crystal; space group; case; theory; remark; ΔE_sub [eV]
Y3Sc5N8; C2/m; As substituting for N (site 1 of 4), 1 in 16; r²SCAN+D3(BJ)+SOC; -; 4.01
L10 RhV; -; Ag substitutional on vanadium, 1 out of 16; PBEsol; -; 1.36
Mo2W2S5Te3; #156; As substitutional on Te (site 3 of 3), 1 out of 9; r²SCAN+D3(BJ); -; 0.43
AlAgSSe; #24; Ge substitutional on Al, 1 out of 8; r²SCAN+D3(BJ); -; 3.10
MAX-phase GaMo2C; -; Sb substitutional on Mo, 1 out of 16; r²SCAN; -; 4.07
CrNb2Ti8Sb5; #5; Sn substitutional on Sb (next to 2 Nb and 8 Ti), 1 out of 10; OFR2; doubtful: it includes the strain energy of another functional's geometry; 0.51
IrCa2B; #160; Al substitutional on B, 1 out of 13; PET-MAD-S 1.6 (machine-learned potential); -; -0.57
scheelite-type BaWO4; I41/a; Bi substituting for Ba, 1 in 4; HSE06; doubtful: it includes the strain energy of another functional's geometry; 7.21
YScInN3; Pmmn; Ge substituting for In, 1 in 8; LDA; doubtful: it includes the strain energy of another functional's geometry; 1.20
Al3Ga5P3As5; #156; In substitutional on Ga (site 1 of 5), 1 out of 15; LDA; doubtful: it includes the strain energy of another functional's geometry; 0.23
Cd3Mg3S2Te4; #1; Cl substitutional on S (next to 2 Cd and 2 Mg), 1 out of 6; MACE-MPA-0 (machine-learned potential); -; -0.18
ScPdIn5; P4/mmm; Ta substituting for Sc, 1 in 4; WC; doubtful: it includes the strain energy of another functional's geometry; 2.97
AlGa4As5; #119; Ge substitutional on As (site 1 of 3), 1 out of 15; r²SCAN+SOC; doubtful: it includes the strain energy of another functional's geometry; 1.81
AgMg3Ba4; #123; Au substitutional on Mg (14-fold site), 1 out of 12; r²SCAN; -; -1.15
δ-strontium metasilicate; -; Ba substitutional on Sr (site 3 of 3), 1 out of 6; HSE06; doubtful: it includes the strain energy of another functional's geometry; -0.01
FeCo3Ni; R3m; Ru substituting for Fe, 1 in 7; r²SCAN; -; 0.55